First-principles data

Rh at the Si position in 4H-SiC (4H polytype, charge 0, spin 1/2, on the hexagonal site of Si, about Cs symmetry, nucleus: Rh with 4 C at 1.98 to 2.06 Å, part of the defect and with the most spin) was studied in HSE06 (remark: transition-metal guests' couplings missed their lab check; the orbital term is left out, and may be large), where its isotropic hyperfine constant a<sub>iso</sub> of rhodium-103 equals 21.6 MHz and its anisotropic ¹⁰³Rh hyperfine constant b (A∥ = a + 2b) equals -23.4 MHz.